Computed values

HSE06 on r2SCAN geometries run on crystalline AlP (F-43m) containing 6.25 Zn_Al impurities per hundred Al sites (1.5×10²¹ cm⁻³), neutral dopants in a periodic supercell, undoped r2SCAN lattice parameters, without SOC (remark: not checked against measurements) finished: E_VBM − EF = 0.186 eV, CBM position above EF = 2.395 eV